formula; space group; case; theory; conduction band minimum below the vacuum level [eV]
Li2HCl; R-3m; (11-20)-oriented surface, d_slab = 11.6 Å; HSE06@PBE; 1.54